First-principles data

r2SCAN meta-GGA predicts that V<sub>3</sub>CoB<sub>4</sub> (vanadium cobalt boride) (space group Pmm2) has a computed band-gap energy of 0.00 eV.
r2SCAN meta-GGA gives trinickel aluminide (space group Fm-3m) a computed band-gap energy of 0.00 eV. Measurements on Ni3Al (phase not stated) find a band gap of 0 eV (metallic, no gap).
HSE06 hybrid DFT predicts that InGaTeO<sub>6</sub> (space group P4<sub>2</sub>nm) has a computed band-gap energy of 2.72 eV.
DD-r2SCANH predicts that BeB<sub>12</sub>N<sub>2</sub> (space group R-3m) has a computed band-gap energy of 4.04 eV.